{"compound": "SnAg", "space_group": "P63/mmc", "method": "AM05", "D(E) averaged from about 0.4 eV below to about 0.4 eV above EF [states/eV per atom]": 0.387}
{"compound": "MnIr₃Al₂", "space_group": "#164", "system": "(101̄0) facet, 3.7 Å film", "method": "HSE06", "D(E) averaged from about 0.2 eV below to about 0.2 eV above EF [states/eV per atom]": 0.499, "spin polarization around the Fermi energy [%]": 19.32, "maximum spin magnetic moment on a single atom [μB]": 4.098}
{"compound": "CsAlTe₂", "space_group": "#15", "system": "(001) facet, 11.9 Å film", "method": "MS0", "remark": "doubtful: it includes the strain energy of another functional's geometry", "γ_surf [J m-2]": 0.32}
{"compound": "CsTl₂NbTe₄", "space_group": "#121", "system": "(100) facet, 8.2 Å film", "method": "HSE06", "theoretical band gap Eg [eV]": 2.15}
{"compound": "VPt₃", "space_group": "#194", "system": "(0001) facet, 6.7 Å film", "method": "PBEsol+DMFT", "largest screened d-shell local moment in the paramagnetic phase [μB]": 0.598, "max. d-shell μ_inst [μB]": 2.035, "effective mass enhancement": 1.389}
{"compound": "V₅Al₃", "space_group": "#12", "system": "molybdenum dopant on a vanadium site (next to 4 Al and 8 V), 1 in 20", "method": "r2SCAN", "D(E) averaged from about 0.4 eV below to about 0.4 eV above EF [states/eV per atom]": 0.777}
{"compound": "Ca₃MgO₄", "space_group": "#123", "method": "r2SCANh", "theoretical widest band gap in the vicinity of the Fermi level [eV]": 5.256, "theoretical HOMO-LUMO energy gap ΔEHL [eV]": 5.256}
{"compound": "Pd₇ZnAs₂Te₂", "space_group": "#139", "system": "neutral missing palladium atom (6-fold site), 24-atom cell", "method": "MS-B86bl", "D(E) averaged from about 0.4 eV below to about 0.4 eV above EF [states/eV per atom]": 0.494}
{"compound": "TaNb₃Ir₅", "space_group": "#44", "method": "r2SCAN", "theoretical band gap Eg [eV]": 0.00}
{"compound": "Zr₄Pd₂Bi₅Sb", "space_group": "#42", "method": "HSE06", "theoretical band gap Eg [eV]": 0.00}
{"compound": "monoclinic aluminum niobate", "method": "r2SCAN", "remark": "doubtful", "electron effective mass m* [m_e]": 1.35}
{"compound": "Fe₄PtPd₃", "space_group": "#51", "system": "neutral platinum-on-palladium antisite defect (site 3 of 3), 32-atom cell", "method": "PBEsol", "D(E) averaged from about 0.4 eV below to about 0.4 eV above EF [states/eV per atom]": 0.797, "spin polarization around the Fermi energy [%]": -49.09, "M_tot per cell [μB]": 51.26, "maximum spin magnetic moment on a single atom [μB]": 2.935}
{"compound": "ScZrPtPd", "space_group": "#216", "method": "PET-OMAD-S (machine-learned potential)", "K0 [GPa]": 144}
{"compound": "BaZn2Al", "space_group": "R-3m", "system": "(11-20) surface, 6.6 Å film", "method": "HSE12s", "D(E) averaged from about 0.2 eV below to about 0.2 eV above EF [states/eV per atom]": 0.420}
{"compound": "full-Heusler FeCo₂Ga", "system": "gold dopant on an iron site, 1 in 8", "method": "PBEsol+DMFT", "largest screened d-shell local moment in the paramagnetic phase [μB]": 2.605, "max. d-shell μ_inst [μB]": 2.805}
{"compound": "Ta₃Nb₂Mo", "space_group": "#65", "method": "PBEsol", "V/N [Å³ per atom]": 17.1}